First-principles data

Compound; Symmetry; Functional; Remark; Bulk over shear modulus; Longitudinal sound speed [km/s]; Transverse sound speed [km/s]; Mean sound speed [km/s]; Debye temperature [K]; Minimum lattice thermal conductivity [W/(m K)]
Fe2Ni3Pt2; C2/m; DFT (r2SCAN); metallic, and in good metals electrons carry most of the heat; 3.03; 4.87; 2.33; 2.62; 336; 0.98
ZrCuInGa; Pmmm, #47; DFT (r2SCAN); metallic, and in good metals electrons carry most of the heat; 1.73; 4.96; 2.84; 3.15; 360; 0.87